First-principles data

Crystal	System	Functional	Remark	Core-level C 1s binding-energy shift (relative to C bonded to 3 H and C in gaseous La(iPrCp)3, 1.52 Å from its heavy neighbour) [eV]
α-cristobalite SiO2(101) with 4.9 single silanols per nm²	C atom (bonded to 3 H and C; one of 6 alike) of intact adsorbed La(iPrCp)3, coverage 0.61 per nm²	PBEsol ΔSCF on r²SCAN+rVV10 geometries	not checked against measurements	-0.45